reaction Ni(tmeda)(CH3)Cl* + H* → Ni(tmeda)Cl* + CH4* on Al-terminated NiAl(100), tmeda: tetramethylethylenediamine / r2SCAN+rVV10//rev-vdW-DF2 (remark: this method puts whole depositions too far uphill; a bond is so stretched that an adsorbate may be little more than its pieces) / surface reaction energy ΔE, each adsorbate in its own cell: -0.64 eV
the gas-phase protolysis InF3 + (CH3)2NNH2 → In(CH3N(CH3)NH)F2 + HF / ωB97X-D3(BJ) / r(In–F) of the reacting bond in the first reactant: 1.92 Å / Mayer bond order of the reacting In-F bond in the first reactant: 0.91 / Hirshfeld charge q_In in reactant 1: 0.99 e / length of the hydrogen–nitrogen bond that reacts in the second reactant: 1.01 Å / MBO of the reacting H–N bond in reactant 2: 0.99